DFT results

Formula & Symmetry & Case & Theory & Remark & M$_{tot}$ per cell [Bohr magnetons] & Largest local spin magnetic moment μ$_{spin}$ [Bohr magnetons] \\
\hline
SnNaP & P6$_{3}$mc & neutral native P interstitial, 24-atom supercell & LDA & doubtful & 0.423 & 0.080 \\
Ti$_{3}$SrBa$_{2}$O$_{9}$ & Amm2 & neutral Ti vacancy (site 1 of 3), 30-atom supercell & r2SCAN & - & 4 & 0.415 \\
cotunnite-type CaH$_{2}$ & Pnma & neutral F interstitial, 24-atom supercell & r2SCAN & doubtful & 1 & 0.091 \\
ZrSn3S8 & R-3m & P substituting for S (next to 3 Sn), 1 in 16 & PBEsol & - & 1 & 0.148 \\
Al$_{6}$GaInN$_{8}$ & Pm & neutral N vacancy (site 4 of 8), 32-atom supercell & PBEsol & doubtful & 0.487 & 0.051 \\
willemite-II Si$_{3}$N$_{4}$ & - & Al replacing Si, 1/12 substitution & PBEsol & - & 0.998 & 0.064 \\
tetragonal spinel NbZnLiO$_{4}$ & - & W replacing Nb, 1/4 substitution & PBEsol & doubtful & 0.313 & 0.167 \\
SnGe$_{3}$Si$_{2}$N$_{8}$ & Pm & C replacing N (site 7 of 8), 1/16 substitution & r2SCAN & - & 1 & 0.441 \\